BEEF-vdW on rev-vdW-DF2 geometries gives an ordered monolayer of the amine C10H6F17N (R-NH2 → RNH2*, R = 1H,1H,2H,2H-perfluorodecyl) on bare monoclinic HfO2(001) (remark: this kind of calculation missed its lab check; at one density or more, includes a rearrangement of the surface) a SAM packing density with the lowest energy per adsorbate (1.9 vs 2.53 vs 3.79) of 2.53 molecules/nm².

rev-vdW-DF2 predicts that an ordered monolayer of the thiol C4H10S (R-SH → RS* + ½ H2, R = butyl) on bare Cu(111) (remark: this kind of calculation missed its lab check; without the metal adatoms that real thiolates bind) has a SAM packing density with the lowest energy per adsorbate (3.64 vs 4.55 vs 5.21) of 3.64 molecules/nm².

BEEF-vdW on rev-vdW-DF2 geometries gives an ordered monolayer of the alkyne C8H6 (R-C≡CH → RCC* + ½ H2, R = phenyl) on bare Mo(110) (remark: this kind of calculation missed its lab check) a SAM packing density with the lowest energy per adsorbate (3.58 vs 4.09 vs 4.77) of 3.58 molecules/nm².

rev-vdW-DF2 predicts that an ordered monolayer of the carboxylic acid C13H26O2 (R-COOH → RCOO* + H*, R = dodecyl, H* on a surface anion) on alpha-phase Al2O3 with a clean exposed (0001) plane (remark: this kind of calculation missed its lab check) has a SAM packing density with the lowest energy per adsorbate (2.56 vs 3.41 vs 5.11) of 3.41 molecules/nm².